DFT results

r2SCAN on r2SCAN+rVV10 geometries gives a surface Ir atom (bonded to 9 Ir, and to Cl of the adsorbate; 1.2 Å below the adsorbate-free surface's top heavy atom; one of 2 alike) beside intact adsorbed InCl3 on 0.25 ML O(fcc)/Ir(111)-(2×2) (adsorbed at a surface density of 0.98 × 10¹⁴ per cm²) (remark: partly dissociated, with a bond stretched by over 18%) a ground-state QTAIM charge of Ir of 0.12 e and a Bader charge on Ir in the core-hole state, including the charge of the hole of -0.06 e.